compound & symmetry & theory & EFG tensor eigenvalue Vzz for W [×10²¹ V/m²] & tungsten electric field gradient (EFG) asymmetry parameter \\
\hline
PuWB₄ & Pbam & r²SCAN & -11.0 & 0.22 \\